Compound; Space group; Theory; Result
Ca(AsF6)2; I-42d; r²SCAN shifted to the HSE06 gap; "onset of direct absorption at 1 per μm 8.65 eV; calculated onset above band gap 0.42 eV; onset of direct absorption at 10 per μm 9.06 eV; direct absorption at 589 nm 0.00 per μm; efficiency of an ideal solar cell 0.5 μm thick by direct absorption 0.0 %"
SrCa2MgAg4; R-3m; r2SCAN meta-GGA; "mean Bader basin volume (Sr) 21.0 Å³; mean Bader basin volume (Ca) 14.9 Å³; mean Bader basin volume (Mg) 8.7 Å³; mean Bader basin volume (Ag) 35.0 Å³"
KCdSbBr6; P312; r²SCAN+rVV10; "hole mass (in the ab plane) 7.1 m_e; hole mass (along c) 2.6 m_e"
K5AmO6; C2/m; HSE06 hybrid DFT; calculated least direct gap 2.12 eV